HSE06 predicts that Mn2Ge3S2Se3 in R3m, rhombohedral (pressurized to 0.5 GPa) has a magnetic moment of 1.00 μ_B/atom.
PBEsol+SOC gives Zr2Ta2CoIrSi4 in C222 a magnetic moment of 0.10 μ_B/atom.
r2SCAN+rVV10 predicts that CuSiSO2 in Pmc2_1, orthorhombic (pressurized to 2 GPa) (remark: doubtful: the k-mesh, or the interpolation on it, may be too coarse) has a magnetic moment of 0.08 μ_B/atom.
r2SCAN predicts that Mn2YBiO6 in R3, rhombohedral has a magnetic moment of 0.80 μ_B/atom.
PBEsol+SOC gives VFeCoGa in F-43m, cubic ((001) biaxial strain, ε = +1.6%) a magnetic moment of 0.24 μ_B/atom.
LDA gives Fe3Ge in Pm-3m, cubic (+1.6% biaxial strain parallel to (001), zero out-of-plane strain) a magnetic moment of 1.58 μ_B/atom. When unstrained Fe3Ge (cubic L1_2 (ε1), Pm-3m) is measured, the saturation moment per atom is 1.65 μB (0 K).
LDA predicts that Ag2NiSnS4 in Fmm2 has a magnetic moment of 0.00 μ_B/atom.
PBEsol+SOC gives Co4Rh in I4/m, tetragonal a magnetic moment of 1.53 μ_B/atom.